DFT results

- cesium calcium bromide (CsCaBr3) (space group P63/mmc, no. 194), (10-10) face, 13.4 Å film: GGA-PBEsol surface energy σ 0.07 J m-2
- Ga2AlN3(11-20) (space group P3m1, no. 156), 9.5 Å film: GGA-PBEsol surface energy σ 2.10 J m-2
- Cd2STe (space group R3m), (11-20) surface, 6.7 Å film: DFT-LDA surface energy σ 0.39 J m-2
- sphalerite (zinc sulfide), (110) face, 9.5 Å film: PET-MAD-S 1.6 (machine-learned potential) surface energy σ 0.55 J m-2
- bcc Fe (space group Im-3m), (001) surface, 4.2 Å film: GGA-PBEsol (remark: doubtful: it includes the strain energy of another functional's geometry) surface energy σ 2.92 J m-2; vs experiment: Fe (Im-3m): mean surface energy = 2.1 J/m² (generally measured just below the melting point)
- barium monosilicide (BaSi) (space group Cmcm, no. 63), (001) face, 10.2 Å film: DFT-LDA surface energy σ 0.79 J m-2
- manganese monogermanide (MnGe) (space group P213, no. 198), (001) face, 9.5 Å film: DFT-LDA (remark: doubtful: it includes the strain energy of another functional's geometry) surface energy σ 1.86 J m-2
- hcp cobalt(0001), 8.0 Å film: GGA-PBE surface energy σ 2.09 J m-2; vs experiment: Co (β (HCP), P63/mmc): mean surface energy = 2.1 J/m²